* Hf2Ti2Al3 (Cmmm), Zr substituting for Hf, 1 in 8: r2SCAN+D3(BJ)-ATM substitutional energy -0.03 eV
* barium zinc diphosphate (P$\bar{1}$), lutetium on the barium site, on 1 of 4 sublattice sites: r2SCAN substitutional energy 2.63 eV
* ilmenite cadmium metastannate (R$\bar{3}$), bromine on the oxygen site, on 1 of 24 sublattice sites: SevenNet-0+D3(BJ) (machine-learned potential) substitutional energy 2.75 eV
* MgSn3Zn4O8 (Pm), F substituting for O (site 8 of 8), 1 in 16: rVV10 (remark: doubtful: it relaxed to a cell whose proportions differ from the given one's by over 8%) substitutional energy 0.04 eV
* HgP$_{2}$ (P4$_{3}$2$_{1}$2), lead on the phosphorus site (next to 2 P), on 1 of 32 sublattice sites: r2SCAN+SOC (remark: doubtful: it includes the strain energy of another functional's geometry) substitutional energy 1.41 eV
* Ti2Ni-type Hf$_{2}$Pt, scandium on the hafnium site (14-fold site), on 1 of 16 sublattice sites: BLYP (remark: doubtful: it includes the strain energy of another functional's geometry) substitutional energy -0.51 eV
* MnPd$_{12}$Au$_{3}$ (P4/mmm), cobalt on the palladium site (site 5 of 5), on 1 of 24 sublattice sites: r2SCAN substitutional energy 0.06 eV
* NiAs-type aluminium arsenide (P6$_{3}$/mmc), lead on the aluminum site, on 1 of 18 sublattice sites: r2SCAN substitutional energy 1.92 eV